Task: estimate the r²SCAN result for Hf₂CdBi₂ intermetallic [I4/mmm, #139] (remark: the magnetic order is undecided).
Answer: maximum on-site magnetic moment 0.20 μ_B, net magnetization 0.06 T, magnitude of the spin polarization at the Fermi level 11 % and min(E_non-FM) − E_FM -0.2 meV per magnetic atom

Q: What does r²SCAN give for Li3Al2VO6 [C2/m]?
A: The maximum on-site magnetic moment is 1.52 μ_B, the net magnetization is 0.00 T and the min(E_non-FM) − E_FM is -3 meV per magnetic atom.

Q: What does r2SCAN+rVV10 give for Hg3Cd8WTe12 [P1] (remark: the magnetic order is undecided)?
A: The maximum on-site magnetic moment is 2.22 μ_B, the net magnetization is 0.00 T, the magnitude of the spin polarization at the Fermi level is 0.00 % and the min(E_non-FM) − E_FM is -4 meV per magnetic atom.

Task: estimate the r2SCAN+U result for Mo₃₁PO₄₈ [R3, #146].
Answer: maximum on-site magnetic moment 1.76 μ_B and net magnetization 0.04 T

Q: What does r2SCAN+U give for NaGdTi₂O₆ (sodium gadolinium titanium oxide) [Pmn2₁, #31] (remark: the magnetic order is undecided)?
A: The maximum on-site magnetic moment is 6.87 μ_B, the net magnetization is 0.73 T and the min(E_non-FM) − E_FM is 0.0 meV per magnetic atom.

Q: What does r²SCAN give for Zn₁₇W₁₈MoN₃₆ (zinc tungsten molybdenum nitride) [P-3m1, #164]?
A: The maximum on-site magnetic moment is 1.58 μ_B, the net magnetization is 0.04 T, the magnitude of the spin polarization at the Fermi level is 22 % and the min(E_non-FM) − E_FM is 7 meV per magnetic atom.

Q: What does r2SCAN+U give for Zn₂Fe(PO₄)₂ [P2₁/c, #14]?
A: The maximum on-site magnetic moment is 3.42 μ_B, the net magnetization is 0.00 T and the min(E_non-FM) − E_FM is -2 meV per magnetic atom.

Task: estimate the r²SCAN result for PuFeAl₄ intermetallic [Pmma, #51].
Answer: maximum on-site magnetic moment 4.83 μ_B, net magnetization 0.00 T, magnitude of the spin polarization at the Fermi level 0.00 % and min(E_non-FM) − E_FM -32 meV per magnetic atom

Task: estimate the r²SCAN result for Ba₂Ru₃O₁₀ (barium ruthenium oxide) [C2/m, #12].
Answer: maximum on-site magnetic moment 1.12 μ_B, net magnetization 0.01 T and magnitude of the spin polarization at the Fermi level 4 %

Q: What does r²SCAN give for Ti₅Co₂Zn₄ intermetallic [I4/mmm, #139] (remark: the magnetic order is undecided)?
A: The maximum on-site magnetic moment is 1.40 μ_B, the net magnetization is 0.00 T, the magnitude of the spin polarization at the Fermi level is 0.00 % and the min(E_non-FM) − E_FM is -14 meV per magnetic atom.

Task: estimate the r²SCAN result for Zr₂Fe₃Si (zirconium iron silicide) [P6₃/mmc, #194].
Answer: maximum on-site magnetic moment 2.23 μ_B, net magnetization 0.59 T, magnitude of the spin polarization at the Fermi level 31 % and min(E_non-FM) − E_FM 9 meV per magnetic atom

Q: What does r2SCAN+rVV10 give for Pd₇Ag₂ intermetallic [P-31m, #162] (remark: the magnetic order is undecided)?
A: The maximum on-site magnetic moment is 0.21 μ_B, the net magnetization is 0.11 T, the magnitude of the spin polarization at the Fermi level is 21 % and the min(E_non-FM) − E_FM is 1 meV per magnetic atom.